crystal & symmetry & functional & largest local moment [μB] & saturation magnetization [T] & absolute DOS spin polarization at E$_F$ [%] & energy of the lowest non-ferromagnetic order relative to the ferromagnetic state [meV per magnetic atom] & experimental value \\
\hline
As4 Co1 Fe1 Rh1 Sb1 & No. 186 & r²SCAN+rVV10 & 2.57 & 0.00 & 0.00 & -6 & - \\
bcc Cr & - & r2SCAN & 2.51 & 0.00 & 0.00 & -260.3 & ordered moment 0.57 μB (bcc, for Cr, sinusoidal spin density wave) \\